amorphous InGaZnO4 of low density (4.75 g/cm³), O atom (bonded to 1 In and 2 Ga at 1.84 to 2.32 Å), defect-free, quenched sample 4 by LAK on r2SCAN geometries (remark: such values missed their lab check; a learned potential made the glass) => quadrupole coupling C_Q of ¹⁷O 3.93 MHz
amorphous InGaZnO_x (In/Ga/Zn molar ratio 1/1/4), O atom (bonded to 3 In and 1 Zn at 2.06 to 2.33 Å), melt-quench model no. 2, without defects by HSE06 on r2SCAN geometries (remark: such values missed their lab check; a learned potential made the glass) => quadrupole coupling C_Q of ¹⁷O -2.52 MHz
amorphous InGaZnO_x (In/Ga/Zn molar ratio 4/1/1), O atom (bonded to 3 In and 1 Ga at 1.96 to 2.28 Å), melt-quench model no. 3, without defects by r2SCAN with semicore states (remark: such values missed their lab check; a learned potential made the glass) => quadrupole coupling C_Q of ¹⁷O -1.66 MHz
amorphous InGaZnO_x (In/Ga/Zn molar ratio 3/1/1), O atom (bonded to 3 In and 1 Zn; 3.69 Å from the defect) at an O vacancy holding one H (charge -1; as H on metal; the missing O was bonded to 2 In and 1 Zn; nearest metals In at 1.6 Å, In at 2.1 Å, In at 2.2 Å, Zn at 2.6 Å and Zn at 3.1 Å) by r2SCAN meta-GGA (remark: such values missed their lab check; a learned potential made the glass; it may ionize in a larger cell; metals trap two of the electrons, and in HSE06 such forms are almost never as stable as charge +1) => quadrupole coupling C_Q of ¹⁷O 3.04 MHz, field-gradient asymmetry η 0.75
amorphous InGaZnO_x (In/Ga/Zn molar ratio 2/2/1), O atom (bonded to 1 In, 1 Ga and 1 Zn; 2.76 Å from the defect) at interstitial H (charge +1; as a hydroxyl; nearest metals Zn at 2.4 Å, Zn at 2.4 Å, In at 2.7 Å, In at 3.4 Å and Ga at 3.5 Å) by LAK on r2SCAN geometries (remark: such values missed their lab check; a learned potential made the glass) => quadrupole coupling C_Q of ¹⁷O 4.54 MHz
amorphous InGaZnO_x (In/Ga/Zn molar ratio 10/1/1), O atom (bonded to 3 In and 1 Zn; 3.07 Å from the defect) at interstitial H (charge -1; as a hydroxyl; nearest metals In at 2.6 Å, Ga at 2.7 Å, In at 2.7 Å, In at 3.1 Å and Zn at 3.2 Å) by r2SCAN meta-GGA (remark: such values missed their lab check; a learned potential made the glass; metals trap two of the electrons, and in HSE06 such forms are almost never as stable as charge +1; includes a lasting rearrangement of the glass) => quadrupole coupling C_Q of ¹⁷O -1.61 MHz, field-gradient asymmetry η 0.66
amorphous ternary oxide containing indium and zinc in a mole ratio of 1 to 3, O atom (bonded to 4 Zn; 2.98 Å from the defect) at an O vacancy holding two H (charge +2; as one H on metal and a hydroxyl; the missing O was bonded to 2 In and 2 Zn; nearest metals Zn at 1.8 Å, Zn at 2.3 Å, In at 2.5 Å, In at 2.6 Å and Zn at 2.8 Å) by HSE06 on r2SCAN geometries (remark: such values missed their lab check; a learned potential made the glass) => quadrupole coupling C_Q of ¹⁷O 2.43 MHz
am-Ga₂O₃, O atom (bonded to 3 Ga; 3.01 Å from the defect) at an O vacancy (charge +2; the missing O was bonded to 3 Ga; nearest metals Ga at 2.4 Å, Ga at 2.5 Å, Ga at 2.6 Å, Ga at 3.5 Å and Ga at 3.5 Å) by LAK on r2SCAN geometries (remark: such values missed their lab check; a learned potential made the glass; includes a lasting rearrangement of the glass) => quadrupole coupling C_Q of ¹⁷O 4.80 MHz
amorphous ternary oxide containing indium and gallium in a mole ratio of 1 to 1, O atom (bonded to 3 In and 1 Ga; 2.85 Å from the defect) at an O vacancy holding two H (charge +2; as one H on metal and a hydroxyl; the missing O was bonded to 1 In and 2 Ga; nearest metals Ga at 1.6 Å, In at 2.1 Å, Ga at 2.7 Å, Ga at 3.0 Å and In at 3.2 Å) by LAK on r2SCAN geometries (remark: such values missed their lab check; a learned potential made the glass; the sign means little, as η is near 1) => quadrupole coupling C_Q of ¹⁷O 2.45 MHz
amorphous In2O3, O atom (bonded to 3 In; 2.67 Å from the defect) at an O vacancy (charge +2; the missing O was bonded to 4 In; nearest metals In at 2.3 Å, In at 2.5 Å, In at 2.5 Å, In at 2.6 Å and In at 3.1 Å) by LAK on r2SCAN geometries (remark: such values missed their lab check; a learned potential made the glass) => quadrupole coupling C_Q of ¹⁷O 3.79 MHz
amorphous In-Ga-Zn oxide (In:Ga:Zn = 3:1:2), O atom (bonded to 2 In, 1 Ga and 1 Zn at 1.90 to 2.33 Å), defect-free, quenched sample 7 by r2SCAN with semicore states (remark: such values missed their lab check; a learned potential made the glass) => quadrupole coupling C_Q of ¹⁷O 2.94 MHz
amorphous ternary oxide containing indium and gallium in a mole ratio of 3 to 1, O atom (bonded to 3 In and 1 Ga; 2.37 Å from the defect) at an O vacancy holding one H (charge +1; as H on metal; the missing O was bonded to 3 In and 1 Ga; nearest metals In at 2.0 Å, In at 2.2 Å, In at 2.3 Å, Ga at 2.9 Å and In at 3.7 Å) by LAK on r2SCAN geometries (remark: such values missed their lab check; a learned potential made the glass) => quadrupole coupling C_Q of ¹⁷O -2.16 MHz
amorphous ternary oxide containing indium and zinc in a mole ratio of 5 to 1, O atom (bonded to 4 In; to 5 In without the defect; 3.57 Å from the defect) at an O vacancy (charge 0; the missing O was bonded to 3 In and 1 Zn; nearest metals In at 1.8 Å, Zn at 2.4 Å, In at 2.6 Å, In at 2.7 Å and In at 3.0 Å) by r2SCAN meta-GGA (remark: such values missed their lab check; a learned potential made the glass; it may ionize in a larger cell) => quadrupole coupling C_Q of ¹⁷O -1.76 MHz, field-gradient asymmetry η 0.33
amorphous In-Ga-Zn oxide (In:Ga:Zn = 1:1:2), O atom (bonded to 4 Zn; 2.90 Å from the defect) at an O vacancy holding one H (charge +1; as H on metal; the missing O was bonded to 1 In, 1 Ga and 2 Zn; nearest metals Zn at 2.0 Å, Zn at 2.0 Å, In at 2.2 Å, Ga at 2.5 Å and Zn at 3.4 Å) by r2SCAN meta-GGA (remark: such values missed their lab check; a learned potential made the glass) => quadrupole coupling C_Q of ¹⁷O 2.96 MHz, field-gradient asymmetry η 0.56
amorphous In-Ga-Zn oxide (In:Ga:Zn = 2:1:2), O atom (bonded to 2 In and 1 Ga; 3.92 Å from the defect) at interstitial H (charge -1; as H on metal; nearest metals In at 1.8 Å, Zn at 1.8 Å, In at 3.0 Å, Zn at 3.1 Å and Zn at 3.2 Å) by LAK on r2SCAN geometries (remark: such values missed their lab check; a learned potential made the glass; usually not the lowest form at this charge) => quadrupole coupling C_Q of ¹⁷O 4.91 MHz
amorphous InGaZnO_x (In/Ga/Zn molar ratio 5/1/6), O atom (neighbours Zn at 1.94 Å (which has 4 O), Zn at 2.10 Å (5 O), In at 2.13 Å (4 O), In at 2.18 Å (5 O); 2.85 Å from the defect) at interstitial H (charge -1; as H on metal; nearest metals In at 1.9 Å, Zn at 1.9 Å, Zn at 3.0 Å, In at 3.1 Å and In at 3.3 Å) by r2SCAN meta-GGA (remark: such values missed their lab check; a learned potential made the glass; usually not the lowest form at this charge) => quadrupole coupling C_Q of ¹⁷O 2.44 MHz, field-gradient asymmetry η 0.17
amorphous ternary oxide containing indium and zinc in a mole ratio of 1 to 1, O atom (bonded to 2 In and 2 Zn at 2.02 to 2.20 Å) (the lower in coupling of 2 such), melt-quench model no. 1, without defects by r2SCAN with semicore states (remark: such values missed their lab check; a learned potential made the glass) => quadrupole coupling C_Q of ¹⁷O -3.26 MHz
amorphous InGaZnO_x (In/Ga/Zn molar ratio 1/3/2), O atom (bonded to 2 Ga and 1 Zn; 3.95 Å from the defect) at interstitial H (charge +1; as a hydroxyl; nearest metals Ga at 2.5 Å, Zn at 2.7 Å, In at 2.8 Å, Ga at 3.4 Å and Ga at 3.4 Å) by LAK on r2SCAN geometries (remark: such values missed their lab check; a learned potential made the glass) => quadrupole coupling C_Q of ¹⁷O 4.29 MHz